Calculated properties

trigonal MgYCu₂Ga₂ (P3̄m1, #164), constrained to the MgYIr₂Ga₂ lattice; PBEsol; resistivity from phonons at 300 K (in the basal plane): 21.20 μΩ cm; resistivity from phonons at 300 K (along c): 18.40 μΩ cm; electron-phonon coupling constant λ: 0.527; electrons' mean free path at 300 K: 5.995 nm
tetragonal PtCu (P4/mmm, #123), constrained to the PtPd lattice; r²SCAN; resistivity from phonons at 300 K (in the basal plane): 10.05 μΩ cm; resistivity from phonons at 300 K (along c): 15.19 μΩ cm; electron-phonon coupling constant λ: 0.416; electrons' mean free path at 300 K: 8.661 nm